AgCO2N3 (Pbcm) | HSE06 | calculated Eg: 3.99 eV
Cr2B3 (Cmcm) | r²SCAN | largest spin magnetic moment in an atom-centered sphere: 1.69 μB
ordered TlI0.2Cl0.8 (C2/m) | r²SCAN+rVV10 | enthalpy of formation: -1.08 eV atom⁻¹
Y3TcO7 (C2221) | r²SCAN | atomic volume: 13.1 Å^3/atom
LaPd2Sn (Pnma) | r²SCAN | ε2^inter(0.5 eV): 35 | ε2^inter(0.75 eV): 31 | ε2^inter(1 eV): 29 | ε2^inter(1.25 eV): 33 | ε2^inter(1.5 eV): 27 | ε2^inter(2 eV): 20
TaAgZn2 (P4/mmm) | r²SCAN | optical dielectric constant (real part, 633 nm): -3.3 | imaginary part of the dielectric function at 633 nm: 17
Cu3AsSe2S2 (Fmm2) | r²SCAN | plasma energy ħω_p: 1.30 eV | square root of the mean-square Fermi velocity: 2.90 ×10⁵ m/s | ρ0 × λ: 88.6 ×10⁻¹⁶ Ω m² | lowest free-carrier plasma energy: 1.23 eV | largest intraband plasma frequency: 1.40 eV | ρλ product along the best axis: 77.0 ×10⁻¹⁶ Ω m²
KInZrF6 (P-31c) | r²SCAN | electron mass m* in the basal (ab) plane: 2.1 mₑ | effective electron mass in the c direction: 0.42 mₑ
La6Ag3Al (P21/m) | r²SCAN | Vzz at the Al nucleus: 0.55 ×10²¹ V/m² | quadrupole asymmetry parameter for aluminum: 0.82 | magnitude of e²qQ/h at the Al site: 1.95 MHz | maximum aluminum nuclear quadrupole resonance (NQR) frequency: 0.532 MHz
YFeCo (Imma) | r²SCAN | ε2^inter(0.5 eV): 33 | ε2^inter(0.75 eV): 35 | ε2^inter(1 eV): 41 | ε2^inter(1.25 eV): 43 | ε2^inter(1.5 eV): 29 | ε2^inter(2 eV): 23
A-site-ordered perovskite DyCu3Mn4O12 | r²SCAN+U | enthalpy of formation: -1.87 eV atom⁻¹
ZrSnSe3 (Pnma) | r²SCAN+rVV10 | effective electron mass in the b direction: 0.26 mₑ | effective electron mass in the c direction: 7.9 mₑ | electron effective mass me* along the a direction: 14 mₑ
ordered SrPtGa0.5Al0.5 (Ibam) | r²SCAN | dNN(Pt–Al): 2.54 Å | dNN(Pt–Ga): 2.58 Å | dNN(Sr–Ga): 3.30 Å
Zr8Pt3Ag (P4/mmm) | r²SCAN | D(EF): 0.48 per eV per atom
Rb3Tl3CoF8 (R-3m) | r²SCAN+U shifted to the HSE06 gap | real part of the refractive index at 589 nm with the electric field perpendicular to c: 1.70 | refractive index for 589 nm light polarised parallel to the c-axis: 1.68
SrMgAu4Al2 (R-3m) | r²SCAN | Vzz at the Sr nucleus: -0.49 ×10²¹ V/m² | quadrupole asymmetry parameter for strontium: 0.00 | magnitude of e²qQ/h at the Sr site: 3.65 MHz | maximum strontium nuclear quadrupole resonance (NQR) frequency: 0.608 MHz | Vzz at the Mg nucleus: 0.51 ×10²¹ V/m² | quadrupole asymmetry parameter for magnesium: 0.00